We ran HSE06 on Au on Mg's site in MgO (space group Fm-3m) (charge 0, spin 1/2, about D4h symmetry, nucleus: Mg with 6 O at 2.04 to 2.11 Å, 4.24 Å from the atom with the most spin, mean of 4 alike) (remark: the isotropic part lacks core polarization) and found that its isotropic ²⁵Mg hyperfine coupling a is -3.07 MHz and its axial ²⁵Mg hyperfine coupling b (A∥ = a + 2b) is -0.44 MHz.